{"formula": "cubic Ac2 Fe1 Na1 S6", "sg": "Fm-3m", "xc": "r2SCAN+rVV10", "net spin moment [Bohr magnetons per atom]": 0.3}
{"formula": "trigonal Mg1 Pb5 Se3 Te3", "sg": "P3m1", "xc": "HSE06 hybrid DFT", "formation enthalpy [eV per atom]": -0.6}
{"formula": "rhombohedral Cu3 S3 Ta1 Te1", "sg": "R3m", "case": "[1-100] axis strained by +2%, remaining dimensions unchanged", "xc": "MACE-MPA-0 (machine-learned potential)", "E_strained − E_unstrained [meV atom⁻¹]": 1.707, "uniaxial stress σ (positive in tension) [GPa]": 1.182}
{"formula": "ZrN", "sg": "P63/mmc", "xc": "DFT-LDA", "remark": "doubtful: it includes the strain energy of another functional's geometry", "formation enthalpy [eV per atom]": -2.3, "experiment": "ZrN (Fm-3m): formation enthalpy -87 kcal/mol (298 K)"}
{"formula": "TiMnO4", "sg": "P21/c", "xc": "MACE-MPA-0 (machine-learned potential)", "mean atomic volume [Å³/atom]": 10}
{"formula": "tetragonal Pb3 Se4 Sn1", "sg": "I4/mmm", "xc": "TM", "calculated bandgap [eV]": 0.0}
{"formula": "triclinic C8H9N3O2Se2", "sg": "P-1", "xc": "rVV10", "Voigt–Reuss–Hill shear modulus [GPa]": 6.59, "Hill-averaged Young's modulus [GPa]": 17.30, "polycrystalline Poisson's ratio ν (Hill average)": 0.314}
{"formula": "cubic spinel ZnGa2O4", "case": "(001) biaxial strain, ε = +1%", "xc": "HSE06 hybrid DFT", "mean atomic volume [Å³/atom]": 10}
{"formula": "monoclinic Cu1 Mo5", "sg": "C2/m", "xc": "MACE-MPA-0 (machine-learned potential)", "remark": "without LO-TO splitting", "highest optical phonon frequency at Γ [cm-1]": 197}
{"formula": "tetragonal Sc1 Si4 Ti1 Zr4", "sg": "P4/m", "xc": "r2SCAN+SOC", "calculated bandgap [eV]": 0.0}
{"formula": "tetragonal Co1 N1 Rh1 Sr2", "sg": "P4/mmm", "xc": "r2SCAN meta-GGA", "net spin moment [Bohr magnetons per atom]": 0.3}
{"formula": "VO2(R)", "case": "[110] axis strained by +3%, remaining dimensions unchanged", "xc": "BEEF-vdW", "net spin moment [Bohr magnetons per atom]": 0.3}
{"formula": "tetragonal Cd1 Sc2 Zr1", "sg": "P4/mmm", "case": "(001) biaxial strain, ε = +0.75%", "xc": "WC", "average DOS within approximately ±0.2 eV of the Fermi level [states/eV per atom]": 1.060, "average band velocity magnitude at E_F [10⁵ m/s]": 2.306}
{"formula": "orthorhombic B6 V5", "sg": "Cmmm", "case": "(001) biaxial strain, ε = -1.2%", "xc": "r2SCAN meta-GGA", "mean atomic volume [Å³/atom]": 9}
{"formula": "Ti2Cu3", "sg": "P4/nmm", "xc": "HSE06 hybrid DFT", "net spin moment [Bohr magnetons per atom]": 0.1}
{"formula": "TaCr8", "sg": "I4/mmm", "xc": "BLYP", "average DOS within approximately ±0.2 eV of the Fermi level [states/eV per atom]": 0.623}